Task: estimate the r²SCAN+rVV10 result for one He atom in Si3N4 (amorphous) (at the bottleneck of one simulation cell, within a ring of 5 Si and 5 N, centered 1.91 Å from the nearest atom of the unperturbed glass, shortest contact He···N 2.10 Å) (remark: not checked against measurements; a learned potential made the glass).
Answer: barrier to permeation (highest point of the easiest path through the glass, relative to the free gas) 1.50 eV, barrier to diffusion (highest point of the easiest path through the glass, relative to the lowest site) 1.44 eV and zero-point correction to the barrier to permeation 0.08 eV

Task: estimate the r²SCAN+rVV10 + spin-orbit coupling result for N2 on S's site in free-standing monolayer 2H-WS2 (remark: the same atoms are lower as another defect; such values missed their lab check).
Answer: transition level above valence band (+1/0) -0.24 eV, transition level below conduction band (+1/0) 1.95 eV, transition level relative to the vacuum level (+1/0) -5.96 eV, transition level above valence band (0/-1) 1.85 eV, transition level below conduction band (0/-1) -0.14 eV and transition level relative to the vacuum level (0/-1) -3.87 eV

Task: estimate the PBEsol result for polar Pca2₁ ZrO2 with cation-site fractions of 6.25% Lu and 6.25% Ta (zero stress, single Zr28Lu2Ta2O64 SQS, single domain, axis 1 ∥ long axis, axis 3 ∥ P (fluorite reference)) (remark: not checked against measurements).
Answer: piezoelectric constant d33 -2.4 pm/V, piezoelectric constant d31 -2.7 pm/V, piezoelectric constant d32 -2.8 pm/V, piezoelectric constant d15 -3.0 pm/V, piezoelectric constant d24 9.8 pm/V and piezoelectric constant d33,f of a clamped film (along c) -4.23 pm/V

Q: What does r²SCAN+rVV10 give for CF3CH2OH adsorbed on bare Cu(111) (coverage 1.14 per nm², intact)?
A: The deformation energy of the surface is 0.03 eV, the deformation energy of the adsorbate is 0.01 eV, the interaction energy of the deformed adsorbate and surface is -0.54 eV and the nonlocal dispersion term of the adsorption energy is -0.28 eV.

Q: What does optB88-vdW//r²SCAN+rVV10 give for the reaction Mo(CO)6 → Mo(CO)5* + CO* at a full inhibitor layer of 3-hexyne (bound by hexyne → C6H9* + ½ H2; 3.4 per nm²) on clean tungsten (110) surface (in-plane cell area 1.48 nm²) (remark: not checked against measurements; other bonds change too)?
A: The reaction energy (from the separated reactants to the adsorbed products) is 0.77 eV.

Q: What does PBE0-D3(BJ) give for the gas-phase reaction TiH4 + H2O → TiH3(OH) + H2 (remark: not checked against measurements)?
A: The reaction enthalpy at 298 K is -192.9 kJ/mol and the reaction entropy at 298 K and 1 bar is 3 J/(mol K).

Q: What does r2SCAN give for N solutes at the symmetric Σ11 (113)[1-10] tilt boundary in fcc Rh (interstitial occupancy, solute areal density of 1.19×10¹⁴ cm⁻²)?
A: The shortest N-Rh distance is 1.91 Å, the Bader charge of the N solute is -0.87 e and the expansion normal to the boundary, relative to the clean one is 0.06 Å.

Q: What does r²SCAN + spin-orbit coupling give for Mg2Rh (space group I4/mmm) (remark: not checked against measurements)?
A: The ballistic conductance per area (across the (001) plane) is 0.640 ×10¹⁵ S/m², the ballistic conductance per area (across the (100) plane) is 0.557 ×10¹⁵ S/m², the ballistic conductance per area (across the (110) plane) is 0.489 ×10¹⁵ S/m², the ballistic conductance per area (across the (101) plane) is 0.549 ×10¹⁵ S/m², the ballistic conductance per area (across the (111) plane) is 0.509 ×10¹⁵ S/m² and the ballistic conductance per area (mean over all planes) is 0.567 ×10¹⁵ S/m².

Q: What does harmonic transition-state theory on RPBE//rev-vdW-DF2 give for CH3C(CH2)(CH3)N* → CH3C(CH3)N* + CH2* on Si-terminated TaSi2(10-12) (remark: the barrier may be far too high, as the path may not begin at the reactant's lowest pose)?
A: The log10 of the forward rate constant in s⁻¹ (200 °C) is 1.3, the log10 of the forward rate constant in s⁻¹ (300 °C) is 3.5 and the log10 of the forward rate constant in s⁻¹ (400 °C) is 5.0.

Q: What does ωB97X-D3(BJ) give for gaseous Y(vinyl)Cl2⁺ (doublet, rearranged, cation of: dichloro(vinyl)yttrium)?
A: The zero-point energy is 1.114 eV, the lowest harmonic wavenumber is 35 cm-1 and the highest harmonic wavenumber is 3196 cm-1.

Task: estimate the r2SCAN result for substitutional Mo on the Ta site in Ta2N (space group P-31m) (Δμi ≤ 0 and vacancy E_f ≥ 0 as the only bounds on the rich limits, no limits from other compounds) (remark: not checked against measurements).
Answer: solution energy (Ta-rich, Mo from bulk Mo) 1.07 eV and solution energy (N-rich, Mo from bulk Mo) -0.47 eV

Q: What does optB88-vdW//rev-vdW-DF2 give for the Mo(CH3)Cl2* fragmentation step giving MoCl2* + CH3* on an Mo(110) slab (remark: the same calculation in rev-vdW-DF2 missed its lab check)?
A: The activation barrier from the adsorbed reactant is 0.03 eV.